## Li4P2Se6 (P-31m)
HSE06 results
E_form: -0.82 eV atom⁻¹

## ScAlB₂O₆ (R3̄)
r²SCAN results
E_form: -3.12 eV atom⁻¹

## In₃Te₂ (R3̄m)
r2SCAN+rVV10 results
E_form: -0.31 eV atom⁻¹

## Li2LaAlO4 (P3121)
HSE06 results
E_form: -2.84 eV atom⁻¹

## Ru₉Li (P3̄m1)
r²SCAN results
E_form: 0.03 eV atom⁻¹

## In₂O₅C (Pbam)
r²SCAN results
E_form: -1.56 eV atom⁻¹

## Tc3Co (Pmmn)
r²SCAN results
E_form: 0.09 eV atom⁻¹

## RhGaAl2 (P63/mmc)
r²SCAN results
E_form: -0.59 eV atom⁻¹

## GaCuFe₈ (P4/mmm)
r²SCAN results
E_form: 0.01 eV atom⁻¹

## SnPt₂Sb (P2₁/m)
r²SCAN results
E_form: -0.40 eV atom⁻¹

## GaInAg₂Te₂Se₂ (C2)
r2SCAN+rVV10 results
E_form: -0.40 eV atom⁻¹

## wurtzite silver bromide (P6₃mc)
r2SCAN+rVV10 results
E_form: -0.36 eV atom⁻¹
measured: AgBr (cubic, Fm-3m): formation enthalpy = -99.5 kJ/mol (293 K)

## TcZr₇Pb₈O₂₃F (P1)
r²SCAN results
E_form: -2.57 eV atom⁻¹

## Nb₁₂Cs₅O₃₂ (P2/m)
r²SCAN results
E_form: -2.82 eV atom⁻¹

## HfCl2 (R3m)
r2SCAN+rVV10 results
E_form: -1.87 eV atom⁻¹

## Ba₃Ni₂CrP₆O₂₁ (P1̄)
r2SCAN+U results
E_form: -2.66 eV atom⁻¹